Calculated properties

Crystal  Symmetry  Theory  Result
WMn16Rh15Si16  Cm  DFT (r2SCAN)  formation energy -0.67 eV per atom
Ba3Cr2S6  R-3c  DFT (r2SCAN)  mean atomic volume 23.8 A^3/atom
Ag2HgSiTe3S  Cm  the study of doping limits (r2SCAN+rVV10, against HSE06's band edges)  n-type doping limit below the CBM 0.46 eV; p-type Fermi level limit above Ev 0.04 eV
NaCdBi(012) surface  Pnma  r2SCAN+rVV10  work function φ 3.78 eV
silver metasilicate  P212121  DFT (r2SCAN)  interband spacing to the next-higher band at the electron band edge 1.80 eV; minimum energy spacing between the highest and second-highest valence bands near the band edge 0.00 eV; hole effective mass in the lightest direction 1.67 m_0; hole effective mass in the heaviest direction 4.09 m_0; absolute VBM offset between spin channels 0.00 eV; separation ΔE between the top valence band and the next lower band at the hole band edge 0.22 eV
Sc5BS4  I4/m  DFT (r2SCAN)  Wulff shape elongation 1; particle flatness (Wulff model) 1.054; percentage of total facet area from the dominant form in the equilibrium morphology 40 %; average surface energy of the equilibrium crystal shape 0.83 J/m2; ΔEf (5 nm particle) -1.742 eV per atom; degree of sphericity of the equilibrium crystal habit 0.84
CsTaI6  C2/c  r2SCAN+rVV10  crystal density 5.52 g cm⁻³; formation energy ΔEcp relative to the most competing phases -30 meV/atom; cohesion energy 3.11 eV per atom
NaMg4Pd5  P4/mmm  DFT (r2SCAN)  crystal density 6.69 g cm⁻³; formation energy ΔEcp relative to the most competing phases 17 meV/atom; cohesion energy 3.44 eV per atom; Fermi-level density of states 0.26 per eV per atom
Gd7Ti8O26  P1  r2SCAN+U  E_f(V_O) at the surface 4.18 eV
Ti7Al24Sb(111) surface  P4/mmm  DFT (r2SCAN)  surface energy γ 1.33 J/m2
Ti2Ta2C3  R-3m  DFT (r2SCAN)  shear modulus μ 184 GPa; elastic modulus (E) 446 GPa
PbBi2Se4  R-3m  HSE06+D3  mean atomic volume 27.5 A^3/atom